DFT results

compound	space group	functional	result	measured
CdMgSe2	P-4m2, No. 115	r2SCAN+rVV10, without spin-orbit coupling, at 300 K	density-of-states mass of the electrons 0.17 mₑ; density-of-states mass of the holes 2.03 mₑ	-
rock-salt OZn	-	r2SCAN+rVV10	density-of-states mass of the electrons 0.22 mₑ; density-of-states mass of the holes 8.87 mₑ; electron mass in the lightest direction 0.22 mₑ; electron mass in the heaviest direction 0.22 mₑ; distance from the electrons' edge to the other spin's 0.00 eV; holes' least distance to the next band, among the states near their edge 0.00 eV	OZn (hexagonal (C6v), P63mc): electron mass 0.28 m_e (single crystal)
Be2HgSe3	Fdd2, No. 43	r2SCAN+rVV10	density-of-states mass of the electrons 0.23 mₑ; density-of-states mass of the holes 1.08 mₑ; electrons' least distance to the next band, among the states near their edge 0.40 eV; electron mass in the lightest direction 0.17 mₑ; electron mass in the heaviest direction 0.30 mₑ; distance from the electrons' edge to the other spin's 0.00 eV	-
Ba2S3	I41md, No. 109	r2SCAN+rVV10	density-of-states mass of the electrons 4.28 mₑ; density-of-states mass of the holes 4.36 mₑ; electrons' least distance to the next band, among the states near their edge 0.00 eV; electron mass in the lightest direction 0.53 mₑ; electron mass in the heaviest direction 25.12 mₑ; distance from the electrons' edge to the other spin's 0.00 eV	-
Nd2O2Se	P-3m1, No. 164	r2SCAN meta-GGA	density-of-states mass of the electrons 0.99 mₑ; density-of-states mass of the holes 1.95 mₑ; electrons' least distance to the next band, among the states near their edge 2.02 eV; electron mass in the lightest direction 0.56 mₑ; electron mass in the heaviest direction 0.82 mₑ; distance from the electrons' edge to the other spin's 0.00 eV	-
In2S4Te	I4/m, No. 87	r2SCAN+rVV10, without spin-orbit coupling, at 300 K	density-of-states mass of the electrons 0.79 mₑ; density-of-states mass of the holes 6.48 mₑ	-
HgMg2S4Zn	I-42m, No. 121	r2SCAN meta-GGA	density-of-states mass of the electrons 0.23 mₑ; density-of-states mass of the holes 2.26 mₑ; electrons' least distance to the next band, among the states near their edge 1.81 eV; electron mass in the lightest direction 0.22 mₑ; electron mass in the heaviest direction 0.28 mₑ; distance from the electrons' edge to the other spin's 0.00 eV	-
InAsS4	I-4	r2SCAN+rVV10, without spin-orbit coupling, at 300 K	density-of-states mass of the electrons 0.86 mₑ; density-of-states mass of the holes 1.83 mₑ	-
K2O4SiZn	Pca21, No. 29	a calculation of effective masses (r2SCAN on HSE06's structure, without spin-orbit coupling)	density-of-states mass of the electrons 0.45 mₑ; density-of-states mass of the holes 18.50 mₑ; mean hole mass 22.23 mₑ; electrons' least distance to the next band, among the states near their edge 0.60 eV; electron mass in the lightest direction 0.45 mₑ; electron mass in the heaviest direction 0.46 mₑ	-
Be2F8K2Pb	R-3m, No. 166	r2SCAN+rVV10	density-of-states mass of the electrons 2.95 mₑ; density-of-states mass of the holes 15.41 mₑ; electrons' least distance to the next band, among the states near their edge 0.93 eV; electron mass in the lightest direction 1.17 mₑ; electron mass in the heaviest direction 2.19 mₑ; distance from the electrons' edge to the other spin's 0.00 eV	-
CsInP2S7	C2	a calculation of effective masses (r2SCAN on HSE06's structure, without spin-orbit coupling)	density-of-states mass of the electrons 3.82 mₑ; density-of-states mass of the holes 2.83 mₑ; mean hole mass 2.33 mₑ; electrons' least distance to the next band, among the states near their edge 0.56 eV; electron mass in the lightest direction 0.97 mₑ; electron mass in the heaviest direction 14.49 mₑ	-
GeLiSbSe3	P3m1, No. 156	r2SCAN+rVV10, without spin-orbit coupling, at 300 K	density-of-states mass of the electrons 0.41 mₑ; density-of-states mass of the holes 1.22 mₑ	-